{"compound": "gaseous Pb(NMe2)3", "method": "PBE0-D3(BJ)", "shortest Pb-N distance, centre to ligand [Å]": 2.204, "longest Pb–N distance from central atom to ligand [Å]": 2.288, "intrinsic atomic orbital charge on the central Pb [e]": 0.70, "net atomic charge of the central lead atom by Bader partitioning [e]": 1.08}